the aqueous speciation reaction [TaO(OH)3(H2O)2] + NH2OH = [Ta(NH2O)(OH)4(H2O)] + H2O (ligand, in any protonation state: hydroxylamine) was studied in PBE0-D3(BJ)/SMD//B3LYP-D4 with 12 explicit outer waters (remark: not checked against measurements, and ωB97M-V/SMD's mean absolute error on binding constants is 1.8 log units), where its logarithmic equilibrium constant log K at 25 °C equals 4.6.

Within r2SCAN-D4/SMD//B3LYP-D4 with no outer waters, the aqueous speciation reaction [Si(OH)4] + C7H6O3 = [Si(C7H5O3)(OH)3] + H2O (ligand, in any protonation state: salicylate) (remark: not checked against measurements, and ωB97M-V/SMD's mean absolute error on binding constants is 8.1 log units) is found to have a logarithmic equilibrium constant log K at 25 °C of -3.2.

Within DLPNO-CCSD(T)/CBS//B3LYP-D4 plus ωB97M-V/SMD solvation with no outer waters, the reaction of [SiO(OH)3]⁻ with C3H4O4 in water to give [Si(C3H2O4)(OH)3]⁻ and H2O (ligand, in any protonation state: malonate) (remark: not checked against measurements, and ωB97M-V/SMD's mean absolute error on binding constants is 8.1 log units) is found to have a logarithmic equilibrium constant log K at 25 °C of 5.9.

Within r2SCAN-D4/SMD//B3LYP-D4 with no outer waters, the aqueous speciation reaction [Ge(OH)4] + C2H6O2 = [Ge(C2H5O2)(OH)3] + H2O (ligand, in any protonation state: ethylene glycol) (remark: not checked against measurements, and ωB97M-V/SMD's mean absolute error on binding constants is 8.1 log units) is found to have a logarithmic equilibrium constant log K at 25 °C of -1.7.

Within DLPNO-CCSD(T)/CBS//B3LYP-D4 plus ωB97M-V/SMD solvation with no outer waters, the aqueous equilibrium [Ti(OH)4(H2O)2] + C4H7NO4 ⇌ [Ti(C4H5NO4)(OH)2(H2O)] + 3 H2O (ligand, in any protonation state: iminodiacetate) (remark: not checked against measurements, and ωB97M-V/SMD's mean absolute error on binding constants is 8.1 log units) is found to have a logarithmic equilibrium constant log K at 25 °C of 16.7.

1:1 complex formation in water (Ge(OH)4 + C3H4O4 ⇄ Ge(C3H3O4)(OH)3(H2O)) (ligand, in any protonation state: malonate) was studied in PBE0-D3(BJ)/SMD//B3LYP-D4 with 12 explicit outer waters (remark: not checked against measurements, and ωB97M-V/SMD's mean absolute error on binding constants is 1.8 log units), where its logarithmic equilibrium constant log K at 25 °C equals -2.2.

Within PBE0-D3(BJ)/SMD//B3LYP-D4 with no outer waters, the aqueous speciation reaction [MoOF(OH)2(H2O)2] + HF = [MoOF2(OH)(H2O)2] + H2O (remark: not checked against measurements, and ωB97M-V/SMD's mean absolute error on binding constants is 8.1 log units; a structure keeps a stray imaginary mode) is found to have a logarithmic equilibrium constant log K at 25 °C of 5.1.

Within ωB97M-V/SMD//B3LYP-D4 with no outer waters, the reaction [Ti(C6H4O2)(OH)2(H2O)2] + C6H6O2 ⇌ [Ti(C6H4O2)2(H2O)2] + 2 H2O in aqueous solution (ligand, in any protonation state: catecholate) (remark: not checked against measurements, and ωB97M-V/SMD's mean absolute error on binding constants is 8.1 log units) is found to have a logarithmic equilibrium constant log K at 25 °C of 1.6 and a ΔrG⦵(25 °C) of -9.1 kJ/mol.

Within ωB97M-V/SMD//B3LYP-D4 with 12 explicit outer waters plus a DLPNO-CCSD(T) correction found without them, the aqueous equilibrium [WO2(C2H4NO2)(OH)(H2O)] + C2H5NO2 ⇌ [WO2(C2H4NO2)(C2H5NO2)(OH)] + H2O (ligand, in any protonation state: glycinate) (remark: not checked against measurements, and ωB97M-V/SMD's mean absolute error on binding constants is 1.8 log units) is found to have a logarithmic equilibrium constant log K at 25 °C of -1.8.

Within ωB97M-V/SMD//B3LYP-D4 with no outer waters, the solution equilibrium [Ge(OH)6]^2- + C6H6O2 <=> [Ge(C6H4O2)(OH)4]^2- + 2 H2O with water as the solvent (ligand, in any protonation state: catecholate) (remark: not checked against measurements, and ωB97M-V/SMD's mean absolute error on binding constants is 8.1 log units) is found to have a logarithmic equilibrium constant log K at 25 °C of 13.1 and a ΔrG⦵(25 °C) of -74.7 kJ/mol.

Within ωB97M-V/C-PCM//B3LYP-D4 with no outer waters, the aqueous speciation reaction [ReO3(OH)(H2O)] + H2O2 = [ReO2(O2)(OH)(H2O)] + H2O (ligand, in any protonation state: peroxide) (remark: not checked against measurements, and ωB97M-V/SMD's mean absolute error on binding constants is 8.1 log units) is found to have a logarithmic equilibrium constant log K at 25 °C of -3.0.

Within r2SCAN-D4/SMD//B3LYP-D4 with no outer waters, the aqueous equilibrium [VO(OH)3] + H2O2 + H2O ⇌ [VO(O2)(OH)(H2O)3] (ligand, in any protonation state: peroxide) (remark: not checked against measurements, and ωB97M-V/SMD's mean absolute error on binding constants is 8.1 log units) is found to have a logarithmic equilibrium constant log K at 25 °C of -1.8.

the exchange equilibrium [MoO2(O2)2]^2- + H2O2 <=> [MoO(O2)3]^2- + H2O in aqueous medium (ligand, in any protonation state: peroxide) was studied in ωB97M-V/SMD//B3LYP-D4 with no outer waters (remark: not checked against measurements, and ωB97M-V/SMD's mean absolute error on binding constants is 8.1 log units), where its logarithmic equilibrium constant log K at 25 °C equals 1.7 and its ΔrG⦵(25 °C) equals -9.5 kJ/mol.

Within PBE0-D3(BJ)/SMD//B3LYP-D4 with no outer waters, the solution equilibrium [Ge(OH)6]^2- + C2H2O4 <=> [Ge(C2O4)(OH)4]^2- + 2 H2O with water as the solvent (ligand, in any protonation state: oxalate) (remark: not checked against measurements, and ωB97M-V/SMD's mean absolute error on binding constants is 8.1 log units) is found to have a logarithmic equilibrium constant log K at 25 °C of 26.6.

Within DLPNO-CCSD(T)/CBS//B3LYP-D4 plus ωB97M-V/SMD solvation with no outer waters, the aqueous equilibrium [NbO(OH)4(H2O)]⁻ + C2H4O2 ⇌ [NbO(C2H3O2)(OH)3(H2O)]⁻ + H2O (ligand, in any protonation state: acetate) (remark: not checked against measurements, and ωB97M-V/SMD's mean absolute error on binding constants is 8.1 log units) is found to have a logarithmic equilibrium constant log K at 25 °C of 5.4.

the aqueous equilibrium [Pt(OH)4(H2O)2] + Cl⁻ + H⁺ ⇌ [PtCl(OH)3(H2O)2] + H2O was studied in LC-ωPBE-D3(BJ)/SMD//B3LYP-D4 with no outer waters and a literature proton hydration energy (remark: not checked against measurements, and ωB97M-V/SMD's mean absolute error on binding constants is 8.1 log units), where its logarithmic equilibrium constant log K at 25 °C equals 15.7.